fluorine substituting for oxygen in amorphous InGaZnO4, at an O site originally bonded to Ga at 1.88 Å, Zn at 2.06 Å, Ga at 2.15 Å, In at 2.18 Å / r2SCAN (remark: a learned potential made the glass; not checked against measurements; one site in one model; may include the glass's own relaxation; in a larger cell the conduction band may take its electrons) / transition level below conduction band (+1/-1) -1.23 eV